DFT results

Crystal	Symmetry	System	Method	Remark	Result	measured
TaWMo intermetallic	Fmm2	-3% axial strain in the [100] direction	PET-OMat-S (machine-learned potential)	-	volume 16.4 Å3/atom	-
sodium zinc fluoride NaZnF3	Pnma	-3% equibiaxial strain in (001)	r2SCAN meta-GGA	doubtful	direction-averaged hole mass mh (harmonic mean) 1.777 mₑ	-
FePt3	P4/mmm	+0.75% biaxial strain in the (001) plane	LAK	-	net magnetization 0.00 μB/atom	unstrained FePt3 (disordered, Fm-3m): saturation moment per atom = 1 μB (disordered by plastic deformation, 24.9 at.% Fe)
SnSb2Se2Te2	R3m	+3% axial strain in the [1-100] direction	rev-vdW-DF2	-	lattice parameter c 39.69 Å; crystal density 6.128 g cm⁻³; average nearest-neighbor distance 2.936 Å; shortest Se nearest-neighbour distance 2.839 Å; maximum distance from Se to its first-shell neighbors 3.250 Å; mean transverse strain ε_trans -0.987 %	-